DFT results

- GeTiV [I4/mmm]: TPSS density of states within about 0.4 eV of the Fermi energy 0.642 states/eV per atom
- Ru<sub>2</sub>WZn [Fm-3m], neutral Zn vacancy, supercell of 32 atoms: r2SCAN density of states within about 0.4 eV of the Fermi energy 0.304 states/eV per atom
- Mg2TaN3 [Cmc21], (100) surface, 15.2 Å film: TASK ionisation energy 4.6 eV
- CoPt<sub>2</sub>W(100) [I4/mmm], t<sub>film</sub> = 5.7 Å: r2SCAN E<sub>vac</sub> − E<sub>F</sub> 5.2 eV
- Al<sub>2</sub>Ru [I4/mmm], Pt at the Al position, 1 out of 18: LDA (remark: doubtful: it includes the strain energy of another functional's geometry) substitutional energy 0.4 eV
- MgLaSn [P63/mmc], neutral Mg vacancy, 36-atom cell, from the pure elements: r2SCAN+D3(BJ) formation energy E<sub>f</sub> 0.5 eV
- C<sub>4</sub>HfNb<sub>2</sub>V [I4/mmm], neutral Nb on the Hf site, supercell of 32 atoms: TASK density of states within about 0.4 eV of the Fermi energy 0.400 states/eV per atom
- As2Se3 [P-3m1], sheet, 3 layers: HSE06+D3 ionisation energy 5.5 eV